According to r2SCAN, Sb substituting for Ge at the interface between GeO2 and the Ge(111) substrate (1.79 × 10¹⁴ atoms per square centimeter) (remark: another sort of site lies lower; includes band bending; an idealized interface; this method failed its lab check) has a dopant-induced potential step at the GeO2/Ge interface (positive when GeO2 bands rise relative to Ge) of -0.46 eV. At the HSE06 with r2SCAN's spin-orbit shift level, a MoSi2N4/SnS van der Waals heterostructure shows a computed band gap of SnS of 2.126 eV and a computed band gap of MoSi2N4 of 2.396 eV. According to r2SCAN+rVV10, Ti3B4(001) [Immm] grown on Na2S(110) [Fm-3m] has a closest atomic contact across the interface of 2.52 angstrom and an interface dipole potential of 1.48 eV. At the r2SCAN+rVV10 with HSE06 band edges level, P-3m1 TiS2(0001) on F-43m BAs(111)B shows a band offset VBM(TiS2) − VBM(BAs) of 0.11 eV and a band offset CBM(TiS2) − CBM(BAs) of -1.03 eV.